When NH adsorbed on amorphous SiO2 with 4.1 OH per nm² (coverage 0.69 per nm², reacted: NH2 (with H from the surface, on O)) is calculated with rev-vdW-DF2//r2SCAN+rVV10 (remark: the same calculation in r2SCAN+rVV10 missed its lab check; one small patch, and a learned potential made the glass; the surface is metastable, as it has a lower form; other products may be lower), the E_ads for reactive adsorption from the gas phase (negative if exothermic) is -2.26 eV. When a Zn atom (bonded to 4 O; 2.63 Å from the defect) at interstitial H (charge -1; as a hydroxyl; nearest metals Ga at 2.5 Å, Ga at 2.5 Å, Zn at 2.6 Å, Zn at 2.7 Å and Ga at 3.1 Å) in amorphous Ga-Zn-O with Ga:Zn = 2:1 is calculated with LAK on r2SCAN geometries (remark: such values missed their lab check; a learned potential made the glass; metals trap two of the electrons, and in HSE06 such forms are almost never as stable as charge +1; includes a lasting rearrangement of the glass), the zinc-67 quadrupolar coupling C_Q is -14.2 MHz. When a nearest-neighbor N_S–N_S pair on opposite sides of a free-standing 2H-WS2 monolayer is calculated with r2SCAN+rVV10, the q at EF = E_VBM + Eg/2 is 0.00 e. We ran CCSD(T)//ωB97X-D3(BJ) on the gas-phase dissociative ionization e⁻ + GeH2Me → GeH2 + CH3⁺ + 2 e⁻ (remark: not checked against measurements) and found that its 0 K thermochemical limit for the reaction is 11.95 eV. We ran r2SCAN+rVV10 on gadolinium and niobium co-doped tetragonal-phase ZrO2 (P42/nmc), at 6.25% and 6.25% of cation sites, respectively (0 GPa, Zr28Gd2Nb2O64 quasirandom supercell, single configuration) (remark: this method missed its lab check) and found that its mean static k value at fixed strain is 43.9, its lowest principal clamped static permittivity ε^S is 20.7, its intermediate principal value of the clamped static dielectric tensor is 51.6 and its greatest principal value of the static relative permittivity tensor at zero strain change is 59.5. We ran LAK on r2SCAN geometries on an In atom (neighbours O at 2.15, 2.16, 2.18, 2.19 and 2.24 Å; nearest metal Zn at 3.00 Å; 3.81 Å from the defect) at an O vacancy (charge +1; the missing O was bonded to 3 In and 1 Zn; nearest metals In at 1.8 Å, In at 2.2 Å, Zn at 2.2 Å, In at 2.8 Å and In at 3.6 Å) in amorphous In-Zn-O with In:Zn = 2:1 (remark: a learned potential made the glass; it may ionize in a larger cell; this form is never the stable one in HSE06) and found that its atomic s spin population ρs in the PAW sphere is 0.002 electrons, its spin-up minus spin-down p occupancy of the atom's PAW sphere is 0.000 electrons and its local d spin magnetization in the PAW sphere is 0.000 electrons. When C substituting for N in c-BN (defects of charge -1 at 1 × 10²⁰ cm⁻³, no scattering by free electrons or holes) is calculated with PBEsol (partly with r2SCAN force constants) + T-matrix and Boltzmann transport (remark: the same calculation in r2SCAN missed its lab check on dopants that give free carriers; the defect's scattering is probably a little low), the lattice thermal conductivity (LTC) at T = 200 K is 1690 W/m·K, the lattice thermal conductivity (LTC) at T = 400 K is 626 W/m·K and the lattice thermal conductivity (LTC) at T = 600 K is 436 W/m·K. We ran DFT-LDA on rock salt ZnO with Be on 16.7% of the cation sites (stress-free, one quasi-random Zn40Be8O48 cell) (remark: not checked against measurements) and found that its a lattice parameter is 4.196 Å. We ran RPBE//r2SCAN+rVV10 on the reaction Ga* + 2 Zn(CH3)2(g) → [2 Zn in Ga's place, with 1 CH3 adsorbed]* + Ga(CH3)3(g) at a top Ga atom (originally bonded to 3 O) on pristine β-Ga2O3(010) (simulation cell with a 1.37 nm² cross-section parallel to the surface) (remark: not checked against measurements; the surface is metastable, as it has a lower form) and found that its ΔE_conv is -1.56 eV. When the etch step CHF3(g) → CHF2 (on 1 Si) + F (on 1 Si) (CHF3 breaking its C-F bond) on clean silicon (100) surface with buckled Si-Si dimers and p(2×2) periodicity (simulation cell with a 1.18 nm² cross-section parallel to the surface) is calculated with HSE06-D3(BJ)//r2SCAN+rVV10 (remark: not checked against measurements), the binding energy of the reactant on the surface before reaction (negative if bound) is -0.24 eV and the reaction energy referenced to the separated reactants is -2.46 eV. When MoCl5 adsorbed on a full inhibitor layer of butylphosphonic acid (bound by BuPO3H2 → PC4H10O3* + ½ H2; 5.4 per nm²), less one molecule per cell, on Cu (111), bare (10 Pa gas pressure, 1.48 nm² cell) is calculated with transition-state theory on rev-vdW-DF2//r2SCAN+rVV10 (remark: not checked against measurements; each molecule is taken to wait as the bound ion; the adsorbed precursor is ionized, so this holds only at about one per cell; the reference layer relaxed to a lower form; with estimated vibrations), the log10 of the equilibrium fractional coverage by the intact molecule at 400 °C, ignoring reactions is -7.0. We ran rev-vdW-DF2 on isomerization of the cyclic adsorbate cyclo[C(CH3)(O)CHCHCHCH]* to ring-opened CH3C(O)CHCHCHCH* on Rh(211) (remark: not checked against measurements) and found that its reaction energy relative to isolated adsorbed species, without coadsorbate interactions is -0.34 eV.